DFT results

Within DFT (r2SCAN), a Zn atom (bonded to 4 O; 2.70 Å from the defect) at interstitial H (charge -1; as a hydroxyl; nearest metals Zn at 2.7 Å, In at 2.8 Å, Ga at 2.8 Å, In at 3.0 Å and Zn at 3.1 Å) in amorphous InGaZnO4 of low density (5.24 g/cm³) (remark: such values missed their lab check; a learned potential made the glass; metals trap two of the electrons, and in HSE06 such forms are almost never as stable as charge +1; includes a lasting rearrangement of the glass) is found to have a quadrupole coupling C_Q of ⁶⁷Zn of 26.9 MHz and a field-gradient asymmetry η of 0.75.